HSE06-D3(BJ)//r2SCAN+rVV10 gives the etch step (*Si)(*SiH)SiCl2 + HCl(g) → (*SiH)SiCl3 + *SiH (HCl breaking the Si-Si back bond; once the site has reacted with 1 HCl) on H-terminated Si(110) (one H per surface Si atom) (lateral cell size: 1.25 nm²) (remark: not checked against measurements) an adsorption energy E_ads before reaction (negative = exothermic) of -0.26 eV and a product energy relative to the separated reactants of -1.78 eV.